We ran harmonic transition-state theory on r²SCAN+rVV10//rev-vdW-DF2 on (CH₃)₂NNH₂* → N(CH₃)₂* + NH₂* on NH-precovered Ir(111) (7.8 NH/nm²) (lateral cell area: 1.03 nm²) (remark: the same calculation in rev-vdW-DF2 missed its lab check on clean surfaces' barriers; the layer has a lower arrangement that the search missed; may be too fast, as any rise to the separated fragments isn't counted) and found that its log10 of the forward rate constant in s⁻¹ at 200 °C is 6.0, its log10 of the forward rate constant in s⁻¹ at 300 °C is 6.8 and its log10 of the forward rate constant in s⁻¹ at 400 °C is 7.4.
We ran harmonic transition-state theory on RPBE//rev-vdW-DF2 on the elementary step (CH₃)₂NNH₂* → CH₃N(CH₂)NH₂* + H* on PF₃-covered Rh(111) with 3.0 preadsorbed PF₃ per nm² (lateral cell area: 1.01 nm²) (remark: the barrier may be too high, as the path starts above the reactants' lowest state; the layer rearranges into a higher form than its reference, and a lower one may exist; may be too fast, as any rise to the separated fragments isn't counted) and found that its log10 of the forward rate constant in s⁻¹ at 200 °C is 0.2, its log10 of the forward rate constant in s⁻¹ at 300 °C is 2.5 and its log10 of the forward rate constant in s⁻¹ at 400 °C is 4.2.
We ran harmonic transition-state theory on optB88-vdW//rev-vdW-DF2 on the reaction CH₃CH₂OH* → CH₃CH₂O* + H* on Ru(0001) precovered with 0.6 p-cymene per nm² (1.59 nm² cell, cymene: p-cymene) (remark: the same calculation in rev-vdW-DF2 missed its lab check on clean surfaces' barriers) and found that its log10 of the forward rate constant in s⁻¹ at 200 °C is 9.1, its log10 of the forward rate constant in s⁻¹ at 300 °C is 9.8, its log10 of the forward rate constant in s⁻¹ at 400 °C is 10.3 and its log10 of the reverse rate constant in s⁻¹ at 300 °C, per site at unit coverages is 3.5.
We ran harmonic transition-state theory on optB88-vdW//rev-vdW-DF2 on the reaction Zr(CH3)2(Cp)* → Zr(CH3)2* + (Cp)* on Al-terminated D023-ZrAl3(110) (remark: the same calculation in rev-vdW-DF2 missed its lab check on barriers; a much lower path may exist; DFT didn't follow the whole path) and found that its log10 of the forward rate constant in s⁻¹ at 200 °C is -6.2, its log10 of the forward rate constant in s⁻¹ at 300 °C is -2.7, its log10 of the forward rate constant in s⁻¹ at 400 °C is -0.2 and its log10 of the reverse rate constant in s⁻¹ at 300 °C, per site at unit coverages is 2.2.
When the elementary step MoOCl₄* → MoCl₄* + O* on CO-covered Mo(110) with 10.7 preadsorbed CO per nm² (lateral cell area: 1.12 nm²) is calculated with harmonic transition-state theory on rev-vdW-DF2 (remark: this method missed its lab check on clean surfaces' barriers; a pose with a barely broken bond is lower; an adsorbed state may be short-lived; it may split as it lands; the layer rearranges into a higher form than its reference, and a lower one may exist; only an estimate, as no saddle converged), the log10 of the forward rate constant in s⁻¹ at 200 °C is 10.0, the log10 of the forward rate constant in s⁻¹ at 300 °C is 10.1 and the log10 of the forward rate constant in s⁻¹ at 400 °C is 10.1.
We ran harmonic transition-state theory on rev-vdW-DF2 on the AlCl₃ + NiCl₂ → AlCl₄ + NiCl reaction with all species adsorbed on Al-terminated NiAl(100) (remark: this method missed its lab check on barriers; close to its periodic image, so may depend on the cell's size) and found that its log10 of the forward rate constant in s⁻¹ at 200 °C, per site at unit coverages is 4.5, its log10 of the forward rate constant in s⁻¹ at 300 °C, per site at unit coverages is 5.9, its log10 of the forward rate constant in s⁻¹ at 400 °C, per site at unit coverages is 6.9 and its log10 of the reverse rate constant in s⁻¹ at 300 °C, per site at unit coverages is 8.1.
We ran harmonic transition-state theory on RPBE//rev-vdW-DF2 on the reaction CH3CH(CH2)CH3* → CH3C(CH2)CH3* + H* on Al/Ru-terminated RuAl(110) and found that its log10 of the forward rate constant in s⁻¹ at 200 °C is 12.5, its log10 of the forward rate constant in s⁻¹ at 300 °C is 12.6, its log10 of the forward rate constant in s⁻¹ at 400 °C is 12.7 and its log10 of the reverse rate constant in s⁻¹ at 300 °C, per site at unit coverages is 8.7.
When the reaction PF* → F* + P* on Co/Si-terminated CoSi2(110) is calculated with harmonic transition-state theory on RPBE//rev-vdW-DF2, the log10 of the forward rate constant in s⁻¹ at 200 °C is 7.5, the log10 of the forward rate constant in s⁻¹ at 300 °C is 8.3, the log10 of the forward rate constant in s⁻¹ at 400 °C is 8.9 and the log10 of the reverse rate constant in s⁻¹ at 300 °C, per site at unit coverages is -2.4.
When the reaction Al(Me-amd)Cl2* → AlCl2* + Me-amd* on Al/Cu-terminated η2-CuAl(001) (axes b < c < a) (Me-amd: N,N'-dimethylacetamidinate) is calculated with harmonic transition-state theory on r²SCAN+rVV10//rev-vdW-DF2 (remark: the same calculation in rev-vdW-DF2 missed its lab check on barriers), the log10 of the forward rate constant in s⁻¹ at 200 °C is 10.7, the log10 of the forward rate constant in s⁻¹ at 300 °C is 11.1, the log10 of the forward rate constant in s⁻¹ at 400 °C is 11.4, the log10 of the reverse rate constant in s⁻¹ at 300 °C, per site at unit coverages is 10.7 and the log10 of the reaction probability per incident gas molecule at 300 °C is 0.0.